Relaxed structures from a DFT study of the gas-phase protolysis Pt(CH3)2(cod) + CH3CH(CH3)OH → Pt(CH3CH(CH3)O)(CH3)(cod) + CH4; cod: 1,5-cyclooctadiene

They can include metastable forms and fragments. Learned potentials proposed many of the starting structures.

A free molecule (12 C, 22 H, 1 O and 1 Pt atoms, singlet), relaxed in ωB97X-D3(BJ):
36
pbc="F F F"
Pt -0.033 0.314 -0.308
C -1.224 1.848 -0.945
H -1.813 2.26 -0.11
H -0.657 2.674 -1.406
H -1.929 1.454 -1.695
C -3.772 -1.623 0.39
H -4.834 -1.359 0.525
H -3.656 -2.119 -0.586
H -3.487 -2.342 1.176
C -2.878 -0.386 0.464
H -3.194 0.307 -0.338
C -3.026 0.331 1.807
H -4.059 0.679 1.971
H -2.752 -0.353 2.627
H -2.354 1.203 1.854
O -1.548 -0.806 0.273
C 1.118 -1.627 -0.364
H 0.29 -2.34 -0.423
C 1.369 -1.066 0.868
H 0.712 -1.366 1.691
C 2.627 -0.296 1.223
H 2.883 -0.503 2.273
H 3.47 -0.676 0.627
C 2.469 1.225 1.037
H 1.988 1.645 1.935
H 3.46 1.709 0.962
C 1.609 1.617 -0.148
H 1.228 2.643 -0.095
C 1.625 1.012 -1.424
H 1.24 1.616 -2.253
C 2.58 -0.109 -1.827
H 2.819 -0.002 -2.896
H 3.535 0.016 -1.297
C 2 -1.518 -1.591
H 1.383 -1.799 -2.458
H 2.813 -2.264 -1.538

The reactants' complex (13 C, 26 H, 1 O and 1 Pt atoms, singlet), relaxed in ωB97X-D3(BJ):
41
pbc="F F F"
Pt 0.046 1.133 -0.044
C 1.636 1.396 -1.322
H 2.613 1.246 -0.83
H 1.613 2.424 -1.725
H 1.585 0.718 -2.189
C -1.159 1.63 -1.638
H -0.759 1.321 -2.616
H -2.179 1.22 -1.538
H -1.244 2.732 -1.661
C 1.277 1.252 1.818
H 2.122 1.876 1.509
C 1.266 -0.062 1.381
H 2.113 -0.399 0.776
C 0.385 -1.169 1.918
H 0.84 -1.595 2.831
H 0.374 -1.97 1.166
C -1.071 -0.749 2.197
H -1.179 -0.36 3.22
H -1.704 -1.647 2.144
C -1.616 0.271 1.21
H -2.319 -0.117 0.466
C -1.573 1.644 1.383
H -2.266 2.245 0.785
C -0.907 2.383 2.524
H -1.598 2.45 3.383
H -0.739 3.418 2.185
C 0.439 1.781 2.972
H 0.28 0.979 3.707
H 1.014 2.559 3.497
C 1.325 -2.632 -1.672
H 1.935 -3.149 -2.429
H 1.731 -1.614 -1.544
H 1.428 -3.171 -0.718
C -0.141 -2.567 -2.097
H -0.535 -3.595 -2.175
C -0.323 -1.864 -3.439
H -1.389 -1.814 -3.705
H 0.215 -2.395 -4.241
H 0.068 -0.834 -3.39
O -0.94 -1.953 -1.085
H -0.665 -1.023 -1.016
